Formula & Space group & System & Method & Electron work function [eV] \\
\hline
C15 Laves phase BaPt2 & - & (311) surface plane & DFT-r2SCAN & 2.75 \\
ScHf intermetallic & Pmma & (001) surface plane & DFT-r2SCAN & 3.35 \\
Ca2Pd2Sn intermetallic & C2/c & (101) surface plane & DFT-r2SCAN & 3.45 \\
Li3Ni7P4 (lithium nickel phosphide) & C2/m & (112) surface plane, spin polarization neglected & DFT-r2SCAN & 4.58 \\